[scalar-relativistic LDA] an isolated pair of neutral Ne and Zr atoms, lowest electronic state found, spin-unrestricted (remark: unlike r2SCAN's): net number of unpaired spins (1.1 Å apart) = 2, net number of unpaired spins (1.2 Å apart) = 2, net number of unpaired spins (1.3 Å apart) = 2, net number of unpaired spins (1.4 Å apart) = 2, net number of unpaired spins (1.5 Å apart) = 2, net number of unpaired spins (2 Å apart) = 2
[optB88-vdW//r²SCAN+rVV10] bare Mo(110), reaction HfCl4 → HfCl3* + Cl* at a full inhibitor layer of butylphosphonic acid (bound by BuPO3H2 → PC4H10O3* + ½ H2; 5.9 per nm²), 1.54 nm² cell (remark: not checked against measurements; a product has no bond to the surface, and might desorb; includes a rearrangement of the surface; the inhibitors move aside, over an unknown barrier): reaction energy (from the separated reactants to the adsorbed products) = -0.43 eV
[HSE06 hybrid DFT] monoclinic ZrO2 in P21/c, interstitial Cl (remark: a lower state may be missing; a further charge may be stable; this method missed its lab check): highest stable charge = 3 e, lowest stable charge = -1 e
[rev-vdW-DF2 on r²SCAN+rVV10 geometries] hydrogenated amorphous silicon carbonitride (SiCN:H) with 39% H (modelled as Si36N22C28H54), reaction Si-CH3 + CH3OH → Si-OCH3 + CH4 of one molecule with one Si-CH3 bond, at one 1.86 Å bond picked for a low product, with the attacked Si bonded to 1 H, 2 N and 1 C, and the leaving C to 3 H and 1 Si at angles of 105°, 107° and 120° to the bond (remark: not checked against measurements; the glass is a bond-switching model): energy of the molecule beside the bond before it reacts (relative to the free gas and the empty glass) = -0.32 eV
[LAK ΔSCF on r²SCAN geometries] amorphous multicomponent oxide with In, Ga and Zn cations in a mole ratio of 5:1:3, hydroxyl's O at interstitial H (charge -1; with two electrons trapped on metals) (remark: a learned potential made the glass; without the cell's charged background, about 0.2 eV higher per unit of positive charge; most sites may ionize in a larger cell; some sites aren't minima in HSE06; most sites include a lasting rearrangement of the glass; most sites are probably less stable than at charge +1): core-level O 1s binding-energy shift (relative to its element's mean in the defect-free film, mean over 16 sites) = 1.27 eV, core-level O 1s binding-energy shift (relative to its element's mean in the defect-free film, lowest of 16 sites) = 0.35 eV, core-level O 1s binding-energy shift (relative to its element's mean in the defect-free film, highest of 16 sites) = 2.14 eV, core-level O 1s binding-energy shift (relative to its element's mean in the defect-free film, mean over the 6 sites where it's bonded to 2 In and 1 Zn) = 1.11 eV, core-level O 1s binding-energy shift (relative to its element's mean in the defect-free film, mean over the 3 sites where it's bonded to 3 In) = 1.17 eV
[HSE06-D3(BJ)//r²SCAN+rVV10] pristine amorphous HfO2 surface, etch step CHF3(g) → CF2 (near the surface, with no covalent bond to it) + F (on 1 Hf) + H (on 1 O) (CHF3 breaking its C-F bond), 1.19 nm² cell (remark: not checked against measurements; one patch of a glass that a learned potential made): activation barrier (from the adsorbed state) = 0.64 eV, transition-state energy (relative to the separated reactants) = -0.12 eV, reverse barrier = 0.35 eV
[rev-vdW-DF2] reaction AlH(hfac)* → Al(hfac)* + H* on Ir(111), hfac: hexafluoroacetylacetonate (remark: this method missed its lab check; a bond is so stretched that an adsorbate may be little more than its pieces; the barrier may be far too high, as the path may not begin at the reactant's lowest pose): activation barrier from the adsorbed reactant = 0.45 eV
[rev-vdW-DF2] B2 adsorbed on Si-terminated tetragonal WSi2(112): shortest bond from adsorbate B to surface Si = 1.91 Å, shortest bond from adsorbate B to surface W = 2.33 Å, B-B bond length within the adsorbate = 1.58 Å
[HSE06-D3//r²SCAN+rVV10] SiH2I2 on the hydroxylated (0001) face of alpha-phase Al2O3 bearing 15.3 bridging OH nm⁻², coverage 0.73 per nm², intact (remark: not checked against measurements): adsorption energy (negative if bound) = -1.02 eV
[r²SCAN with a full core hole] amorphous In-Ga-Zn oxide (In:Ga:Zn = 2:1:2), O atom (neighbours In at 2.07 Å (which has 5 O), Zn at 2.08 Å (4 O), In at 2.11 Å (6 O), In at 2.18 Å (6 O)), defect-free, quenched sample 4, 1 eV broadening, energy scale calibrated to ZnO's measured peak (remark: not checked against measurements; a learned potential made the glass): peak cross-section of the O K-edge absorption (1st of 2 peaks) = 1.00 Mb, peak cross-section of the O K-edge absorption (2nd of 2 peaks) = 0.95 Mb
[r2SCAN meta-GGA] V_O near the a-Al2O3/a-InGaZn4O7 interface, 6.7 Å into the amorphous InGaZn4O7 from interface 2, total charge 0, reaction: the O vacancy + H2 → 2 H on its cations (remark: one path at one site in one model; the products have a lower arrangement; not checked against measurements): energy of the final state relative to the neutral site alone and H2 in the gas = 0.51 eV
[r²SCAN ΔSCF on r²SCAN+rVV10 geometries] zinc-blende ZnS(110), with one H2S for each top Zn, a third of them split into SH and H, O atom (in ClMoO2; bonded to Mo; accepting an H bond from S; one of 2 alike) of the adsorbed product of the step S-H* + MoO2Cl2 → S-MoO2Cl* + HCl, coverage 0.82 per nm² (remark: not checked against measurements; the surface is metastable, as it has a lower form; the product may have lower forms): initial-state part of the O 1s shift (relative to O bonded to Mo in gaseous MoO2Cl2) = -1.11 eV
[r²SCAN+rVV10] Ge-doped monoclinic Hf0.5Zr0.5O2 (P21/c) with 6.25% of cation sites substituted, clamped to the polar phase's (111) plane at +2% biaxial strain, in its own lowest orientation, one quasi-random Hf15Zr15Ge2O64 cell (remark: not checked against measurements): energy relative to the polar Pca21 film = 2.5 meV per formula unit
[binary-encounter-Bethe (BEB) theory on Hartree-Fock orbitals with an ωB97M-V threshold] gaseous Mg(OH)2, name: dihydroxomagnesium (remark: not checked against measurements): total electron-impact ionization cross section at 100 eV = 6.37 Å², total electron-impact ionization cross section at 200 eV = 5.26 Å², total electron-impact ionization cross section at 500 eV = 3.19 Å², total electron-impact ionization cross section at 1000 eV = 1.96 Å²
[LAK on r²SCAN geometries] Be-doped GaN (P63mc, 6.25% of Ga sites substituted, 2.7×10²¹ cm⁻³), periodic array of neutral dopants, at the undoped r2SCAN lattice, no spin-orbit coupling (remark: not checked against measurements; the Fermi level is uncertain): Fermi level below the valence band edge = 0.233 eV, Fermi level below the conduction band edge = 2.960 eV
[CCSD(T)//ωB97X-D3(BJ)] the gas-phase dissociative electron attachment e⁻ + GeH3Cl → GeH2Cl + H⁻ (remark: not checked against measurements): thermochemical threshold energy at 0 K = 2.84 eV
[LDA on r²SCAN+rVV10 geometries] polar Pca2_1 Hf0.5Zr0.5O2(111) slab between the (0001) faces of two ruthenium electrodes shorted together, 6 cation planes thick, ordered alloy, hcp Ru strained to fit the film, abrupt single-domain model, polarization counted from cubic fluorite, with 1/2 F added for each outermost cation at its top interface, polarized toward the top interface (remark: the same calculation in HSE06 missed its lab check): electron barrier (interface that the polarization points away from) = 1.56 eV, electron barrier (interface that the polarization points toward) = 1.78 eV, hole barrier (interface that the polarization points away from) = 2.46 eV, hole barrier (interface that the polarization points toward) = 2.24 eV
[r²SCAN+rVV10] bare amorphous InGaZnO4, Cl atom (bonded to Si; Cl-Si 2.09 Å; one of 2 alike) of intact adsorbed SiCl4, coverage 0.86 per nm² (remark: one small patch, and a learned potential made the glass; at best metastable, as a reacted form is lower): height above the adsorbate-free surface's top heavy atom = -0.4 Å
[rev-vdW-DF2] the reaction Zn(C2H5)2* → Zn(C2H5)* + C2H5* on Rh(111) precovered with 6.0 Cl per nm², 1.01 nm² cell (remark: this method missed its lab check on clean surfaces' barriers; any barrier to entering the layer is left out): energy of the transition state relative to the gas-phase reactant = -0.70 eV
[rev-vdW-DF2//r²SCAN+rVV10] clean (111) surface of copper, reaction RuO4 → RuO3* + O* at a full inhibitor layer of pyrrole (bound by pyrrole → C4H4N* + ½ H2; 4.0 per nm²), 1.48 nm² cell (remark: not checked against measurements; the inhibitors move aside, over an unknown barrier): reaction energy (from the separated reactants to the adsorbed products) = -1.71 eV
[rev-vdW-DF2] reaction CoCp(CO)2* + H* → Co(CO)2* + CpH* on Si-terminated CoSi2(111) (remark: this method puts whole depositions too far uphill): reaction energy (each species adsorbed separately) = -1.03 eV
[B2GP-PLYP-D3(BJ)//ωB97X-D3(BJ)] CN⁻ formation by electron impact on gas-phase C2N2 (ion-pair channel, with CN⁺ as co-product), parent molecule: cyanogen (remark: not checked against measurements): thermochemical threshold energy at 0 K = 16.28 eV
[r²SCAN+rVV10] one Rh atom on a substrate-free 1T-HfSe2 single layer with an isolated Se vacancy in the upper atomic plane of Se (remark: not checked against measurements; may not be converged; leaving the opening costs more): barrier to pass through the sheet from where it lands (from above) = 0.88 eV, barrier to pass through the sheet from where it lands (from below) = 0.80 eV
[r²SCAN+rVV10] HfO2:Al (6.25 cat%) in the monoclinic P21/c phase with compensating V_O on 1.56% of sites, clamped to the polar phase's (001) plane at +3% biaxial strain, in its own lowest orientation, one quasi-random Hf30Al2O63 cell: mean Bader charge of Al = 2.59 e, mean Bader charge of Hf = 2.72 e, mean Bader charge of O = -1.38 e
[optB88-vdW//rev-vdW-DF2] CH3NHCH2CH2N(CH3)CH3 adsorbate on the Ni/Si-terminated NiSi(111) facet (remark: the same calculation in rev-vdW-DF2 missed its lab check on binding energies): harmonic free energy of adsorption at 10 Pa (200 °C) = -0.27 eV, harmonic free energy of adsorption at 10 Pa (300 °C) = 0.05 eV, harmonic free energy of adsorption at 10 Pa (400 °C) = 0.36 eV
[ωB97M-V//ωB97X-D3(BJ)] gas-phase dissociation GaMe(AsH3)⁺ → Ga(AsH3) + CH3⁺ (remark: not checked against measurements): dissociation energy at 0 K = 5.30 eV
[r²SCAN + Boltzmann transport with a constant mean free path] Heusler InPd2Lu, r2SCAN structure (remark: this method missed its lab check; the mean Hall coefficient's sign depends on the scattering that is assumed): ordinary weak-field Hall coefficient at 295 K (negative if electron-like) = 0.857 ×10⁻¹⁰ m³/C
[PBEsol (partly with r²SCAN force constants) + T-matrix and Boltzmann transport] 4H-SiC in P63mc, Au on Si's site, 4H polytype, hexagonal (h) Si site, charge -1, 2 unpaired electrons, no free-carrier scattering, 1e20 defects/cm³ (remark: the same calculation in r2SCAN missed its lab check on dopants that give free carriers; the defect's scattering is probably a little low; leaves out scattering by the defect's spin or reorientation; from a small supercell, whose images affect the defect strongly; rough, as its distortion may be an artifact of one k-point; the force constants are rough; sensitive to a small gap between the defect's levels): mean phonon-defect scattering rate (2 THz) = 53 ns⁻¹, mean phonon-defect scattering rate (3 THz) = 430 ns⁻¹, mean phonon-defect scattering rate (4 THz) = 74 ns⁻¹, mean phonon-defect scattering rate (6 THz) = 130 ns⁻¹, mean phonon-defect scattering rate (8 THz) = 150 ns⁻¹, mean phonon-defect scattering rate (12 THz) = 120 ns⁻¹
[r²SCAN+rVV10] bare TiSi2(001) in the C54 phase, full inhibitor layer of (dimethylamino)trimethylsilane (bound by SiMe3(NMe2) → SiC3H9* + C2H6N*), 1.57 nm² cell, 1.3 molecules per nm² (remark: this method missed its lab check on layers' densities and losses; the slab has a lower form): mean reaction energy per molecule = -1.29 eV, reaction energy of putting back the most weakly held molecule = -1.34 eV
[scalar-relativistic MP2] Ir + Ir system (two neutral atoms in free space), lowest electronic state found, classical scattering by the repulsive part of the potential, by centre-of-mass energy (remark: not checked against measurements; less sure, as one determinant describes the pair poorly; far from CCSD(T), as second order isn't enough): momentum-transfer cross section (at 100 eV) = 5.24 Å², momentum-transfer cross section (at 300 eV) = 3.65 Å²
[ωB97M-V//ωB97X-D3(BJ)] reaction W(CO)2(PH3)(g) + e⁻ → W(CO)2⁻(g) + PH3(g) (remark: not checked against measurements; spin-contaminated): thermochemical threshold energy at 0 K = 0.29 eV
[DFT-LDA] Ce-substituted HfO2 with the tetragonal P42/nmc structure and an Ce cation fraction of 6.25%, clamped to the polar phase's (111) plane at -1% biaxial strain, in its own lowest orientation, one quasi-random Hf30Ce2O64 cell (remark: the same calculation in r2SCAN+rVV10 missed its lab check; the tetragonal cell is distorted, and is tetragonal only on average): energy relative to the polar Pca21 film = 55.5 meV per formula unit